First-principles data

Within r2SCAN, a Ga atom (bonded to 4 O; 3.61 Å from the defect) at an O vacancy holding two H (charge +2; as one H on metal and a hydroxyl; the missing O was bonded to 2 In and 2 Ga; nearest metals Ga at 1.8 Å, In at 2.0 Å, Ga at 2.4 Å, In at 2.6 Å and In at 3.7 Å) in non-crystalline InGaZnO$_{4}$ formed by cooling at 270 kelvin per picosecond (remark: not checked against measurements; a learned potential made the glass; without the cell's charged background, about 0.2 eV higher per unit of positive charge; with the core hole its sign may differ) is found to have an initial-state ΔBE(Ga 1s) vs. the Ga mean in the defect-free film of 0.67 eV and a ΔE$_{B}$(Ga 1s, initial state) with respect to the same site in the defect-free cell of 0.04 eV.